When AuCdSn2 (space group P-6m2) (P-6m2 order with 75% unlike pairs) is calculated with GGA-PBE (remark: doubtful), the energy relative to the P-6m2 order with 50% unlike pairs is -20.50 meV/atom.